{"formula": "ordered In0.75Al0.25As", "sg": "Cm", "case": "-1% uniaxial strain along [100]", "xc": "PBE", "maximum first-shell In–neighbour separation r_max [Å]": 2.698, "mean strain normal to the load axis [%]": 0.220}
{"formula": "CdInAlO4", "sg": "Imma", "xc": "PBE", "maximum first-shell In–neighbour separation r_max [Å]": 2.212}